crystal; space group; case; functional; ΔE_sub [eV]
La2Ru3CoGa4; C222; Cu substituting for Ru (site 2 of 3), 1 in 9; DFT-HSE06; 0.04
Y3Pd2Zn; P4/mmm; Li substituting for Pd, 1 in 8; DFT-r2SCAN; 1.78